Calculated properties

crystal & system & method & remark & highest harmonic wavenumber of H [cm-1] & Bader charge of H [e] \\
\hline
interstitial H in amorphous InGaZnO4 (cooled at 3 K/ps) & charge -1, with H bonded to Ga at 1.80 Å, In at 1.94 Å, and 2.44 Å from the nearest O & r²SCAN & a learned potential made the glass; this method's wavenumbers just missed their lab check & 1258 & -0.47 \\